{"compound": "Co", "space_group": "Fm-3m, no. 225", "system": "(11 -1 1) face, non-reconstructed, misoriented from the (100) plane", "method": "r2SCAN+rVV10 on rescaled PBEsol geometries", "remark": "not checked against measurements", "surface energy [J/m²]": 2.92}
{"compound": "t-Hf0.5Zr0.5O2 (100) slab in vacuum (P42/nmc, 7 cation layers)", "system": "indexing cell: 3.6 × 3.6 × 5.2 Å, cation order: alternating Hf/Zr planes, adsorbates: none", "method": "PBEsol on r2SCAN+rVV10 geometries", "remark": "not checked against measurements; it may have no barrier to the lower form; only metastable", "surface energy (mean of both faces) [J/m²]": 1.57}